Calculated properties

With HSE06, we obtain for Re_Sc in cubic Sc₂O₃ (space group Ia3̄, cubic) (on the 8a site with 6 O neighbours at a mean 2.12 Å) a d_min(Re–O), q = +1 of 2.04 Å, an off-centre displacement of the Re atom at charge +1 of 0.00 Å, a d_min(Re–O), q = 0 of 2.11 Å, an off-centre displacement of the Re atom at charge 0 of 0.00 Å, a d_min(Re–O), q = -1 of 2.16 Å and an off-centre displacement of the Re atom at charge -1 of 0.07 Å.

Calculations on Mg_Ge in α-quartz GeO₂ (in its lowest form at each charge) with r²SCAN (remark: a doubtful state; not checked against measurements) yield a relaxation volume of the defect with charge 0 of -4.4 Å^3, a formation energy sensitivity to equibiaxial tensile strain in the (001) plane for the defect with charge 0, ∂E_form/∂ε of 55 meV/%, a rate of change of the formation energy with uniaxial-stress tensile strain along [100], q = 0, lowest value over orientations of -50 meV/% and a dE_f/dε for uniaxial stress ∥ [100] (ε > 0 in tension, q = 0, max. over orientations) of 103 meV/%.

Calculations on H_i in the interfacial region of GeO₂ on Ge(111) (2.2 Å into the amorphous GeO2 from interface 1, bonded to 1 O at charge +1, bonded to 1 O at charge -1) with HSE06 (remark: one site in one model; shallow levels aren't counted; includes a wider rearrangement of the stack; the H stays a proton, with its electrons on the stack's own atoms) yield a thermodynamically stable charge state with the Fermi level at the Ge valence band maximum of 1 e and a thermodynamically stable charge state for EF at the Ge CBM of -1 e.

With G0W0@ωB97X-D3(BJ)//ωB97X-D3(BJ), we obtain for gaseous GaMe2(PH3) (name: dimethyl(phosphine)gallium) (remark: not checked against measurements) a binding energy of occupied level 1, counted from the highest, with levels of like energy grouped of 6.1 eV, a binding energy of occupied level 2, counted from the highest, with levels of like energy grouped of 9.2 eV, a binding energy of occupied level 3, counted from the highest, with levels of like energy grouped of 9.6 eV, a binding energy of occupied level 4, counted from the highest, with levels of like energy grouped of 10.4 eV, a binding energy of occupied level 5, counted from the highest, with levels of like energy grouped of 10.6 eV and a binding energy of occupied level 6, counted from the highest, with levels of like energy grouped of 13.3 eV.

With PBEsol, we obtain for the band of the Mo-O stretch of O bonded to Mo (one mode per cell) at the reacting site after the step MoO2Cl2 → MoO2Cl* + Cl* on bare wurtzite-type ZnO(101̄0) (1.3 nm² cell) (remark: the product may have lower forms) a d_avg of the bonds involved in the stretching mode of 1.670 Å.

Calculations on an O atom (bonded to 1 In, 1 Ga and 1 Zn; 2.82 Å from the defect) at an O vacancy holding one H (charge +1; as H on metal; the missing O was bonded to 3 Ga; nearest metals Ga at 1.8 Å, Ga at 2.0 Å, Ga at 2.5 Å, Ga at 3.4 Å and In at 3.6 Å) in amorphous In-Ga-Zn-O (In:Ga:Zn = 1:4:1) with LAK on r2SCAN geometries (remark: such values missed their lab check; a learned potential made the glass) yield a ¹⁷O quadrupole coupling C_Q (eQV_zz/h) of 5.20 MHz.

With rev-vdW-DF2, we obtain for Ni(CH₂CHCH₂)₂(gas) + 3 Al(CH₃)₃(gas) + (5/2) H₂(gas) → NiAl(solid) + 2 Al(CH₂CHCH₂)(CH₃)₂(gas) + 5 CH₄(gas) (remark: this method missed its lab check, putting depositions too far uphill) a ΔE_elec of reaction of -5.45 eV, a ΔG_rxn (200 °C, each gas at 1 bar) of -4.82 eV, a ΔG_rxn (300 °C, each gas at 1 bar) of -4.79 eV and a ΔG_rxn (400 °C, each gas at 1 bar) of -4.74 eV.

Calculations on the reaction O-H* + O-Ti(C5Me5)(OMe)2* → (O)2Ti(C5Me5)(OMe)* + MeOH (later ligand exchange; following O-H* + Ti(C5Me5)(OMe)3 → O-Ti(C5Me5)(OMe)2* + MeOH; the grafted Ti is bonded to one O of the surface) on SiO₂ (amorphous, OH coverage 4.1 nm⁻²) (1.45 nm² cell) with rev-vdW-DF2//r2SCAN+rVV10 (remark: r2SCAN+rVV10 missed its lab check on barriers; may be largely strain; one patch of a glass that a learned potential made) yield an activation energy of 1.04 eV and an activation barrier for the reverse reaction, starting from the adsorbed products of 0.16 eV.

Calculations on B diffusion along the Σ5 (001) twist grain boundary in fcc Ir with PBEsol (remark: the same calculation in r2SCAN missed its lab check) yield an E(substitutional B) − E(most stable B state there) of 1.01 eV and an energy penalty for interstitial occupancy by B relative to its most stable state there of 0.00 eV.

With RPBE on r2SCAN geometries, we obtain for the recoil ejection of AlF from the surface of surface obtained by adding 21.8 F atoms per nm² to bare Al(111) (kick along the outward normal to the group AlF as a whole with ligands that it shared with its neighbours, which has 3 Al-Al, 5 Al-F and 1 F-Al bonds to the surface and whose Al lies 1.01 Å below the highest atom, 0.83 nm² cell at 0 K) (remark: the same calculation in r2SCAN missed its lab check on differences between elements' cohesive energies) a ΔE for removal of neutral AlF to infinity (all atoms frozen) of 8.59 eV.

Calculations on Pᵢ in cubic MgO (space group Fm3̄m, cubic) (charge -1) with HSE06 yield a shortest P–O interatomic distance of 1.63 Å, a radial force constant of the shortest P–O pair of 30.7 eV/Å², a d_P–Mg (3 nearest Mg) of 2.21 Å, a P–Mg stretching force constant for the 3 nearest Mg neighbors of 13.5 eV/Å², a 4th to 6th shortest P–Mg interatomic distance of 2.40 Å and a bond-stretching force constant k between P and its 4th through 6th closest Mg atoms of 5.1 eV/Å².

Calculations on water-induced Si–O bond rupture facilitated by aqueous H₃PO₄ in the organosilicate low-k model compound Si(CH₃)(OH)₂-OH (3 further explicit waters, etchant at 1 mol/L, associative path) with r2SCAN-D4/SMD//B3LYP-D4 (remark: this method missed its lab check; in ωB97M-V/SMD it lies below a neighboring minimum, so is no barrier from that side) yield a free energy of TS1 with respect to the isolated reactants at 25 °C (Si–O formation with 2 H transfers) of 65.8 kJ mol⁻¹.